Computed values

## orthorhombic Ti<sub>3</sub>AlC<sub>4</sub> [#71]
r2SCAN meta-GGA results
bulk modulus K: 236 GPa

## tetragonal Cr<sub>2</sub>AsO<sub>6</sub> [#136]
GGA-PBE results
bulk modulus K: 218 GPa

## rhombohedral NaTlS [#166]
r2SCAN+rVV10 results
bulk modulus K: 23 GPa

## hexagonal YCuSn [#194]
r2SCAN meta-GGA results
bulk modulus K: 77 GPa

## orthorhombic KNaCu<sub>2</sub>O<sub>4</sub> [#63]
r2SCAN+rVV10 results
bulk modulus K: 64 GPa

## tetragonal Ba<sub>2</sub>CoNbO<sub>6</sub> [#139]
r2SCAN+U results
bulk modulus K: 147 GPa

## hexagonal Ca<sub>2</sub>PdCuAs<sub>2</sub> [#187], no spin
r2SCAN meta-GGA results
bulk modulus K: 73 GPa

## cubic PaAs [#225]
r2SCAN meta-GGA results
bulk modulus K: 123 GPa